low-density amorphous InGaZnO4 (4.75 g/cm³), In atom (bonded to 5 O at 2.12 to 2.24 Å), quenched structure 7, no defects | r2SCAN (remark: such values missed their lab check, which had only other elements; a learned potential made the glass) | quadrupole coupling C_Q of ¹¹⁵In: -147 MHz | field-gradient asymmetry η: 0.33